Calculated properties

YCa$_2$N$_2$ in R3m, no. 160; r²SCAN; density 3.27 g/cm³; energy above competing phases 14 meV/atom; cohesive energy 4.88 eV/atom; states at Fermi level 0.14 per eV per atom